Calculated properties

## ScCoSn (101) (Pnma)
RPBE results
RPBE ΔE_ads(*H): -0.80 eV
ΔE_OH* (RPBE): -1.56 eV
RPBE ΔΔE_ads (H − OH): 0.77 eV

## Ni3AlO6 (R3)
r²SCAN results
remark: the magnetic order is undecided
largest atomic magnetic moment: 1.18 μ_B
magnetic polarization J: 0.39 T
abs(P(E_F)): 100 %
E(lowest non-FM order) − E(FM): 1 meV per magnetic atom

## Zn7Ta8WO28 (P1)
HSE results
calculated E_gap: 1.83 eV

## Ti6ON2 (111) (Pnnm)
r2SCAN+rVV10 results
surface formation energy: 2.76 J/m^2

## TiNi2Cu (Pmmn)
r²SCAN results
density: 8.05 g cm⁻³
signed distance to the hull of all other phases (positive above): 23 meV per atom
cohesion energy: 4.80 eV per atom
electronic DOS g(E_F): 0.51 per eV per atom

## CuMnGaS3 (Cm)
r2SCAN+rVV10 results
CBM effective mass: 0.38 m0

## LaNiZn (Pnma)
r²SCAN results
modulus of rigidity: 18 GPa
Young's modulus (Y): 49 GPa

## La3Ni3Al (010) (Cmcm)
r²SCAN results
remark: on (010), C next to La, H to La and Ni
kinetic barrier to dissociation of surface-bound CH4 with the r2SCAN meta-GGA: 0.71 eV
energy barrier for dissociating gaseous CH4 on the surface (r²SCAN): 0.611 eV
E_ads(dissociated CH4, adjacent fragments, r2SCAN): -0.71 eV
transition-state energy E_TS for dissociative adsorption of CH4 (r²SCAN): 0.61 eV

## Ta4NiB (112) (P4/mcc), ISPIN = 1
r²SCAN results
work function: 4.06 eV

## P4O3S6 (P21/m), (120) surface
r2SCAN+rVV10 results
surface formation energy: 0.15 J/m^2

## CsAuGeSe3 (C2/m)
HSE results
calculated minimum vertical gap between the valence and conduction bands: 1.88 eV
calculated band gap including spin-orbit coupling: 1.78 eV

## NaTbGeO4 (Pnma)
r²SCAN results
density: 5.41 g cm⁻³
signed distance to the hull of all other phases (positive above): -33 meV per atom

## CaCo2Si3 (Cmcm)
r²SCAN results
density: 4.72 g cm⁻³
signed distance to the hull of all other phases (positive above): 9 meV per atom
cohesion energy: 4.77 eV per atom
electronic DOS g(E_F): 0.31 per eV per atom

## Nb2F5 (Im-3m)
r2SCAN+rVV10 results
remark: or more
m*_e along the lightest axis: 50.00 m0
m*_e along the heaviest axis: 50 m0

## Sr2Mg2Al15 (10-11) (R-3m)
r²SCAN results
surface formation energy: 0.80 J/m^2

## La2GeS (001) (I41/amd)
r2SCAN+rVV10 results
work function: 3.30 eV